DFT results

GaF₃(01-12) slab at its fivefold-coordinated site, top Ga atom (originally bonded to 5 F) carrying 2 tfac (the surface has 2 F fewer; tfac = trifluoroacetylacetonate), 2.01 nm² cell | r2SCAN+rVV10 (remark: a state may be metastable) | Bader partial charge on the gallium atom 2.22 e | Q_Bader(ligands, total) -1.25 e | Δz of the Ga atom (positive outward) 0.33 Å | shortest Ga–surface bond length 1.87 Å | CN of Ga to the surface (remaining bonds, excluding ligands) 4